{"formula": "hydroxylated m-ZrO2(-111) at a bridging OH coverage of 4.5 nm⁻²", "case": "surface Zr atom (bonded to 6 O, and to N of the adsorbate; 1.5 Å below the adsorbate-free surface's top heavy atom; one of 2 alike) beside the adsorbed product of the step O-H* + Ti(NMe2)4 → O-Ti(NMe2)3* + HNMe2, areal coverage of 0.75 per square nanometer", "xc": "r2SCAN ΔSCF on r2SCAN+rVV10 geometries", "remark": "its lab check passed, but had no case like this; its calibration, in a metal, may not carry over; the product may have lower forms; less sure for a transition metal in a compound", "Zr 3d5/2 binding energy (referenced to the vacuum level of the adsorbate-free surface, calibrated to one measured line) [eV]": 185.99}